First-principles data

The Ca-Sc pair ($\mathrm{Ca_{Ga}}$–$\mathrm{Sc_{Ga}}$) in wurtzite GaN (net charge +1, S = 1 spin state, roughly Cs-symmetric) was studied in DD-PBE0 on HSE06 geometries, where its net spin on all the Ca atoms equals 0.08 electrons, its net spin on all the Ga atoms equals -0.04 electrons, its net spin on all the N atoms equals 1.96 electrons and its net spin on all the Sc atoms equals 0.00 electrons.